Computed values

* bare Si(100) in the p(2×2) buckled-dimer reconstruction, surface Si atom (bonded to 3 Si, and to N of the adsorbate; 0.2 Å below the adsorbate-free surface's top heavy atom) beside intact adsorbed Sn(NMe2)4, surface coverage 0.85 nm⁻²: r2SCAN on r2SCAN+rVV10 geometries (remark: at best metastable, as a reacted form is lower) Bader charge of Si (ground state) 0.38 e, Bader charge of Si (with the core hole, counting its charge) -0.48 e